Task: estimate the HSE result for the point defect H(i) in Mg2NbN3 (space group #15).
Answer: transition level above valence band (+1/-1) 2.00 eV and transition level below conduction band (+1/-1) 0.30 eV

Q: What does HSE give for a random solid solution of BaCo0.25Mg0.75F4 (space group #36)?
A: The computed band gap is 5.18 eV.